Simulation summary

According to GGA-PBEsol, Ca₆Eu (space group R3̄) ((0001) in-plane biaxial strain of +1.2%) has a spin polarisation near the Fermi level of 11.01 %, a largest spin moment on one atom of 7.133 μB, an energy relative to the unstrained cell of 1.720 meV/atom and a mean in-plane stress, positive in tension of 0.499 GPa.
According to r²SCAN, Pb₄Fe (space group P4/mcc) has a spin polarisation near the Fermi level of -9.06 % and a largest spin moment on one atom of 2.835 μB.
According to GGA-PBEsol, AlCo₂Nd₂ (space group Immm) (pressurized to 10 GPa) has a spin polarisation near the Fermi level of 75.56 % and a largest spin moment on one atom of 2.931 μB.
At the r²SCAN level, Ti₂MoNbO₈ (space group C222) ((001) in-plane biaxial strain of -3%) shows a spin polarisation near the Fermi level of 74.82 %, a largest spin moment on one atom of 2.149 μB, an energy relative to the unstrained cell of 12.26 meV/atom and a mean in-plane stress, positive in tension of -5.157 GPa.
According to HSE, MoS₂ (space group Pa3̄) (pressurized to 2 GPa) (remark: doubtful) has a spin polarisation near the Fermi level of -23.40 %.
According to HSE, Al₄AgCoRu₃ (space group Fmm2) ((001) in-plane biaxial strain of +2.4%) has a spin polarisation near the Fermi level of -17.72 % and a largest spin moment on one atom of 2.364 μB.
At the r²SCAN level, IrCsF₆ (space group R3̄m) (+0.75% uniaxial deformation along [0001]) shows a spin polarisation near the Fermi level of -100 %, a largest spin moment on one atom of 1.296 μB, an energy relative to the unstrained cell of -0.093 meV/atom and a uniaxial stress, positive in tension of 0.238 GPa.
At the HSE level, Al₃Co₆Y₂B (space group P6̄m2) (-2% uniaxial deformation along [0001]) (remark: doubtful) shows a spin polarisation near the Fermi level of 49.63 %, an energy relative to the unstrained cell of 3.006 meV/atom and a uniaxial stress, positive in tension of -2.889 GPa.
At the r²SCAN+rVV10 level, VHf₂S₆ (space group R3̄) (pressurized to 3 GPa) shows a spin polarisation near the Fermi level of 89.65 % and a largest spin moment on one atom of 1.219 μB.
At the revTPSS level, cubic SrVO3 (space group Pm-3m) (+4.5% shear strain between [110] and [001]) (remark: doubtful: the k-mesh, or the interpolation on it, may be too coarse) shows a spin polarisation near the Fermi level of 20.13 % and a largest spin moment on one atom of 0.353 μB.
At the GGA-PBEsol level, Co₂Np (space group Fd3̄m) (biaxially strained by +2.25% in the (001) plane, cell otherwise fixed) (remark: doubtful) shows a spin polarisation near the Fermi level of 62.39 %.
According to GGA-PBEsol, In₂AlMnEu (space group P4/mmm) has a spin polarisation near the Fermi level of 57.89 %, a shear modulus (Hill average) of 28.50 GPa, a Young's modulus (Hill average) of 75.39 GPa, an elastic constant C11 of 208.4 GPa, an elastic constant C12 of 4.01 GPa and an elastic constant C13 of 9.62 GPa.
According to GGA-PBEsol, NpSbTe (space group P4/nmm) has a spin polarisation near the Fermi level of 91.87 % and a largest spin moment on one atom of 3.605 μB.
According to GGA-PBEsol, Pd2Co3Pt2Ni (space group I-4m2) (-1.5% biaxial strain in the (100) plane) has a spin polarisation near the Fermi level of -63.87 %, a largest spin moment on one atom of 1.902 μB, an energy relative to the unstrained cell of 5.693 meV/atom and a mean in-plane stress, positive in tension of -4.928 GPa.
At the BEEF-vdW level, Ga₂Co₂Se₅ (space group P3̄m1) (in the unit cell of Mn₂Ga₂Se₅) (remark: doubtful) shows a spin polarisation near the Fermi level of 15.61 %.
According to LDA, MnSr₃N₃ (space group P6₃/m) ((0001) in-plane biaxial strain of +1%) (remark: doubtful) has a spin polarisation near the Fermi level of 46.82 %.
According to GGA-PBEsol, Co2Sn3 (space group P-4c2) (-2% biaxial strain in the (001) plane) (remark: doubtful) has a spin polarisation near the Fermi level of -4.71 %, a largest spin moment on one atom of 0.322 μB and an energy relative to the unstrained cell of 9.702 meV/atom.
At the GGA-PBEsol level, Cs2NaTiCl6 (space group Fm-3m) (at 1.5 GPa) shows a spin polarisation near the Fermi level of 100 % and a largest spin moment on one atom of 0.824 μB.
According to r²SCAN, KPrS2 (space group R-3m) (-0.8% biaxial strain in the (0001) plane) has a spin polarisation near the Fermi level of 100 % and a largest spin moment on one atom of 1.894 μB.
At the GGA-PBEsol level, AuCu₃PdDy (space group R3m) shows a spin polarisation near the Fermi level of -67.91 % and a largest spin moment on one atom of 4.671 μB.
At the LDA level, IrHgF₆ (space group R3̄) (remark: doubtful: the smearing may have much effect on the result) shows a spin polarisation near the Fermi level of -82.92 % and a largest spin moment on one atom of 0.559 μB.
At the BEEF-vdW level, FeMn₃Hf₂ (space group R3̄m) shows a spin polarisation near the Fermi level of 16.90 % and a largest spin moment on one atom of 1.597 μB.
At the GGA-PBEsol level, PbNi₂Co₂U (space group Imm2) shows a spin polarisation near the Fermi level of -30.80 % and a largest spin moment on one atom of 0.879 μB.
At the OFR2 level, Ce₂Se₂BrCl (space group P4̄m2) (+2% uniaxial deformation along [001]) shows a spin polarisation near the Fermi level of 99.82 %, a largest spin moment on one atom of 0.936 μB, an energy relative to the unstrained cell of 3.037 meV/atom and a uniaxial stress, positive in tension of 2.220 GPa.
According to optB88-vdW, FeRu5Si4 (space group P4/mmm) (remark: not the ground state) has a spin polarisation near the Fermi level of -8.07 % and a largest spin moment on one atom of 2.905 μB.
According to GGA-PBEsol, Pb₂Cu₂Ce (space group I4/mmm) has a spin polarisation near the Fermi level of 84.25 % and a largest spin moment on one atom of 0.914 μB.
According to r²SCAN, MnV₃Zn₂O₈ (space group R3̄m) (biaxially strained by +1.5% in the (0001) plane, cell otherwise fixed) has a spin polarisation near the Fermi level of 99.85 % and a largest spin moment on one atom of 3.950 μB.
At the r²SCAN level, Al₂Co₄FeW (space group R3̄m) shows a spin polarisation near the Fermi level of 98.54 % and a largest spin moment on one atom of 3.051 μB.
According to GGA-PBEsol, V3Si5C8 (space group P3m1) (remark: doubtful: the cells may be in different spin or electronic states, so their differences needn't come from the stated change) has a spin polarisation near the Fermi level of 2.00 %.
At the r²SCAN level, Cr₂VTiN₄ (space group P2/m) shows a spin polarisation near the Fermi level of 25.85 % and a largest spin moment on one atom of 2.744 μB.
According to r²SCAN, Al₂Fe₃ (space group Fdd2) has a spin polarisation near the Fermi level of -52.05 % and a largest spin moment on one atom of 2.503 μB.
At the GGA-PBEsol level, GaAl₂CuMn₂ (space group I4/mmm) (remark: doubtful) shows a spin polarisation near the Fermi level of -25.26 %.